Calculated properties

Crystal	Case	Theory	Remark	¹¹⁵In quadrupolar coupling constant C_Q [MHz]	Electric-field-gradient (EFG) asymmetry η
amorphous InGaZnO4 of low density (5.24 g/cm³)	In atom (bonded to 6 O; 3.86 Å from the defect) at an O vacancy (charge +2; the missing O was bonded to 2 In, 1 Ga and 1 Zn; nearest metals Zn at 1.9 Å, Ga at 2.0 Å, In at 2.3 Å, In at 3.1 Å and In at 3.6 Å)	DFT-r2SCAN	such values missed their lab check, which had only other elements; a learned potential made the glass; includes a lasting rearrangement of the glass	-200	0.88